We ran DD-PBE0 on HSE06 geometries on Ca on Ga's site next to Mn on Ga's site in wurtzite GaN (P63mc) (charge 0, spin 3/2, about Cs symmetry, nucleus: Ga with 4 N at 1.89 to 2.03 Å, 3.3 Å from the atom with the most spin, mean of 2 alike) (remark: the isotropic part lacks core polarization) and found that its isotropic ⁶⁹Ga hyperfine coupling a is 24.9 MHz and its axial ⁶⁹Ga hyperfine coupling b (A∥ = a + 2b) is 1.48 MHz.

When the (Fe_Ga–F_O) defect complex in β-Ga₂O₃ (charge 0, spin 2, on the O site with 3 Ga at a mean 1.91 Å and the Ga site with 6 O at a mean 2.00 Å, about C1 symmetry, nucleus: Ga with 4 O at 1.81 to 1.86 Å, 3.37 Å from the atom with the most spin) is calculated with DD-PBE0 on HSE06 geometries (remark: the isotropic part lacks core polarization), the isotropic ⁶⁹Ga hyperfine coupling a is 9.76 MHz and the axial ⁶⁹Ga hyperfine coupling b (A∥ = a + 2b) is 0.69 MHz.

When the (Mg_Ga–Cd_Ga) defect complex in zinc blende GaP (charge -1, spin 1/2, about Cs symmetry, nucleus: Ga with 4 P at 2.30 to 2.37 Å, 2.3 Å from the atom with the most spin, mean of 2 alike) is calculated with r²SCAN on HSE06 geometries (remark: the isotropic part lacks core polarization; in a test radical the isotropic part was over 25% off the all-electron value), the isotropic ⁶⁹Ga hyperfine coupling a is -35.9 MHz and the axial ⁶⁹Ga hyperfine coupling b (A∥ = a + 2b) is -1.39 MHz.

When Co_Ga in zinc blende GaAs (charge -1, spin 3/2, about Td symmetry, nucleus: Ga with 4 As at 2.45 to 2.46 Å, 8.01 Å from the atom with the most spin, mean of 12 alike) is calculated with DD-PBE0 on HSE06 geometries (remark: the isotropic part lacks core polarization), the isotropic ⁶⁹Ga hyperfine coupling a is 3.91 MHz and the axial ⁶⁹Ga hyperfine coupling b (A∥ = a + 2b) is 0.24 MHz.